Computed values

- In2Rh (110) surface in No. 225, 11.1 Å thick: r2SCAN calculated band gap 0.0 eV
- Hf2MoRu (110) surface in No. 123, 9.1 Å thick: HSEsol calculated band gap 0.0 eV